Computed values

When C$_7$H$_{10}$N$_2$O$_6$ (space group P2$_1$) is calculated with r2SCAN+rVV10, the electron effective mass at 18° from the a axis is 3.5 m_0, the conduction-band effective mass at 18° from the normal to the (001) plane is 16 m_0 and the m$_e$*[010] is 20 m_0.